Simulation summary

Pb2MgO5 [Cmcm, No. 63]
functional: r2SCAN
formation energy: -1.43 eV/atom

Lu2Fe2P2N [C2/m]
functional: r2SCAN
formation energy: -1.03 eV/atom

Ca8ZrTi15O40 [Cm, No. 8]
functional: r2SCANh
formation energy: -3.42 eV/atom

Cu2HgSnTe2Se2 [C2, No. 5]
functional: r2SCAN+rVV10
formation energy: -0.23 eV/atom

MgPd7As2 [I4/mmm, No. 139]
functional: r2SCAN
formation energy: -0.47 eV/atom

LaCuGe2 [Cmcm, No. 63]
functional: r2SCAN+rVV10
formation energy: -0.70 eV/atom

DyGaAl [P-6m2, No. 187]
functional: r2SCAN
formation energy: -0.66 eV/atom

Bi2GeSe4 [R3m]
functional: r2SCAN+rVV10
formation energy: -0.34 eV/atom

Sc7Cu2Te2 [Imm2, No. 44]
functional: r2SCAN
formation energy: -0.59 eV/atom

MgNb4O10 [P1]
functional: r2SCAN
formation energy: -2.85 eV/atom

LuCrO4 [I41/amd]
functional: HSE06
formation energy: -2.53 eV/atom

Hg8Pb [I4/mmm, No. 139]
functional: r2SCAN+rVV10
formation energy: 0.01 eV/atom

CaInSb [Cmcm, No. 63]
functional: r2SCAN+rVV10
formation energy: -0.79 eV/atom

Ca3YTe4 [R-3m, No. 166]
functional: r2SCAN+rVV10
formation energy: -1.82 eV/atom

CsK15Bi8Cl40 [P1, No. 1]
functional: HSEsol
formation energy: -1.63 eV/atom

Gd5Te7 [C2/m, No. 12]
functional: r2SCAN
formation energy: -1.63 eV/atom

Ba2Sr6Ni [Fm-3m, No. 225]
functional: PBEsol
formation energy: -0.01 eV/atom

HgIn2SnP4 [I-42m]
functional: HSE06+D3
formation energy: -0.15 eV/atom

NaLaSn [P63/mmc, No. 194]
functional: r2SCAN
formation energy: -0.67 eV/atom

HfTa3Si2 [Fmm2]
functional: r2SCAN
formation energy: -0.64 eV/atom

BaPbSi2O6 [P21, No. 4]
functional: r2SCAN+rVV10
formation energy: -2.83 eV/atom

TmCuS2 [Pnma, No. 62]
functional: r2SCAN+rVV10
formation energy: -1.62 eV/atom

K2S2 [P-62m]
functional: r2SCAN+rVV10
formation energy: -1.12 eV/atom
experiment: formation enthalpy -432.2 kJ/mol (298 K)

CdZnGe2P4 [I-4, No. 82]
functional: r2SCAN
formation energy: -0.22 eV/atom